According to r2SCAN meta-GGA, Ru6GaAl5 [Immm] (remark: metallic, and in good metals electrons carry most of the heat) has a bulk-to-shear modulus ratio of 1.93, a compressional wave velocity of 6.68 km s⁻¹, a vt of 3.70 km s⁻¹, a vm of 4.12 km s⁻¹, a T_Debye of 518 K and an amorphous limit of the lattice thermal conductivity of 1.4 W/m·K.

According to r2SCAN meta-GGA, Nb6IrPt [Pm-3] has a bare conduction-electron plasma energy Ep of 3.26 eV, a LSPR quality factor −ε′/ε″ (λ = 633 nm) of 0.18, an opaque-surface solar absorptance α_sol of 33 %, a daylight transmission at 10 nm thickness of 11 % and an absorptive part ε2 of the interband dielectric function averaged from 800 to 2500 nm of 69.

At the r2SCAN+U level, CuFe2(AsO4)2(OH)2 [P-1] shows an elastic stiffness C44 of 43.1 GPa, an elastic stiffness C55 of 45.1 GPa, an elastic stiffness C66 of 52.3 GPa, an elastic stiffness C14 of -2.1 GPa, an elastic stiffness C15 of -23.0 GPa and an elastic stiffness C16 of 26.9 GPa.

At the r2SCAN meta-GGA level, LaRh2In [P63/mmc] shows an interband part of Im ε(ω) at a photon energy of 0.5 eV of 85, an interband part of Im ε(ω) at a photon energy of 0.75 eV of 39, an interband part of Im ε(ω) at a photon energy of 1 eV of 30, an interband part of Im ε(ω) at a photon energy of 1.25 eV of 35, an interband part of Im ε(ω) at a photon energy of 1.5 eV of 28 and an interband part of Im ε(ω) at a photon energy of 2 eV of 22.

At the r2SCAN+rVV10 level, K4BiH [Cmcm] shows a c-axis electron effective mass of 0.35 m0, an effective electron mass in the b direction of 0.41 m0 and an electron effective mass along the a axis of 0.77 m0.

At the r2SCAN meta-GGA level, Na3Pt4Ge4 [I-43m] shows a bare conduction-electron plasma energy Ep of 3.65 eV, a lowest plasmon frequency of 8.62 eV, an opaque-surface solar absorptance α_sol of 49 %, a daylight transmission at 10 nm thickness of 33 % and an absorptive part ε2 of the interband dielectric function averaged from 800 to 2500 nm of 22.

At the r2SCAN meta-GGA level, ZrNi4B [P6/mmm] shows a Ni–B nearest-neighbor distance of 2.01 Å, a Ni–Ni nearest-neighbor distance of 2.40 Å, a Zr–B nearest-neighbor distance of 2.77 Å and a Zr–Ni nearest-neighbor distance of 2.77 Å.

At the r2SCAN meta-GGA level, Y6AgAl [I4/mmm] shows an enthalpy of formation of -0.16 eV atom⁻¹.

At the r2SCAN meta-GGA level, LaRh4Ir2 [I4/mmm] shows an interband part of Im ε(ω) at a photon energy of 0.5 eV of 119, an interband part of Im ε(ω) at a photon energy of 0.75 eV of 71, an interband part of Im ε(ω) at a photon energy of 1 eV of 55, an interband part of Im ε(ω) at a photon energy of 1.25 eV of 38, an interband part of Im ε(ω) at a photon energy of 1.5 eV of 37 and an interband part of Im ε(ω) at a photon energy of 2 eV of 28.

At the r2SCAN meta-GGA level, Au5GeBi2 [Cm] shows a calculated energy gap including spin-orbit interaction of 0.00 eV.

According to r2SCAN meta-GGA, NiAuAs2 [P-3m1] has a Re εr at 633 nm wavelength of -11 and an imaginary part of the dielectric function at 633 nm of 24.

According to r2SCAN meta-GGA, V3PtB4 [Pmmm] has a K0 of 274 GPa.

According to r2SCAN+rVV10, Ba2AuAs [R3m] has an electron band mass of 0.46 m0.

According to r2SCAN meta-GGA, TiVIr6 [P4/mmm] has an elastic stiffness C11 of 653 GPa, an elastic stiffness C12 of 114 GPa, an elastic stiffness C13 of 236 GPa, an elastic stiffness C33 of 534 GPa, an elastic stiffness C44 of 273 GPa and an elastic stiffness C66 of 150 GPa.

According to HSE06 hybrid DFT, Mg30MnVO32 [P4/mmm] has a size of the largest magnetic moment inside any manganese atomic sphere of 4.17 μB and a size of the largest magnetic moment inside any vanadium atomic sphere of 2.18 μB.

According to r2SCAN meta-GGA, Ni2Pt6Ga [C2/m] has a volume dependence of the magnetic moment, ∂ln m/∂ln V of 1.63 and a bulk modulus of 225 GPa.

According to r2SCAN meta-GGA, NiSnAs [Pmn21] has a number of 4s electrons per arsenic atom in filled states of 1.7, a centroid of the occupied As 4s PDOS (EF = 0) of -11.04 eV, a number of 4p electrons per arsenic atom in filled states of 3.6 and a centroid of the occupied As 4p PDOS (EF = 0) of -3.39 eV.

According to r2SCAN meta-GGA, Sc5Al2Bi [I4/mcm] has an elastic stiffness C11 of 143 GPa, an elastic stiffness C12 of 18.4 GPa, an elastic stiffness C13 of 54.8 GPa, an elastic stiffness C33 of 85.5 GPa, an elastic stiffness C44 of 59.3 GPa and an elastic stiffness C66 of 44.1 GPa.

According to r2SCAN+U, Sr2Ni(SeO3)2Cl2 [P21/c] has a magnitude of CQ(Cl) of 15.2 MHz and a maximum chlorine nuclear quadrupole resonance (NQR) frequency of 8.04 MHz.

According to r2SCAN+rVV10, SrSn2Te3 [Immm] has a bulk-to-shear modulus ratio of 1.98, a compressional wave velocity of 3.49 km s⁻¹, a vt of 1.91 km s⁻¹, a vm of 2.13 km s⁻¹, a T_Debye of 196 K and an amorphous limit of the lattice thermal conductivity of 0.39 W/m·K.

According to r2SCAN meta-GGA, Sc2MgAg [P4/mmm] has a 400–700 nm absorption cross section per volume of a sphere in water in the small-particle limit of 26 μm²/μm³ and a 700–1350 nm absorption cross section per volume of a sphere in water in the small-particle limit of 7.8 μm²/μm³.

According to r2SCAN meta-GGA, Sr8Rh3TiO16 [I-42m] has a Js of 0.091 T and a spin polarisation at the Fermi level of -100 %.

At the r2SCAN meta-GGA level, La3Rh3Ga8 [C2/m] shows a La 5d partial density of states at the Fermi level per eV per La atom of 0.39, a La 4f partial density of states at the Fermi level per eV per La atom of 0.069, a Rh 4d partial density of states at the Fermi level per eV per Rh atom of 0.33, a Ga 4s partial density of states at the Fermi level per eV per Ga atom of 0.032 and a Ga 4p partial density of states at the Fermi level per eV per Ga atom of 0.22.

At the r2SCAN meta-GGA level, Ba2ScV3O11 [P21/c] shows an EFG tensor eigenvalue Vzz for Sc of -5.10 ×10²¹ V/m², an asymmetry parameter η of the Sc EFG tensor of 0.94, a magnitude of CQ(Sc) of 27.1 MHz and a maximum scandium nuclear quadrupole resonance (NQR) frequency of 5.26 MHz.